DFT results

r2SCAN meta-GGA predicts that rhombohedral Ba₂EuSbO₆ (space group R-3) (remark: the magnetic order is undecided) has a largest site-resolved magnetic moment of 5.91 μB, a μ_0M_s of 0.45 T and an energy advantage of parallel spin alignment over the best alternative arrangement of 0.0 meV per magnetic atom. GGA-PBE predicts that double perovskite strontium copper tellurate has a magnetic moment of 0.1 Bohr magnetons per atom.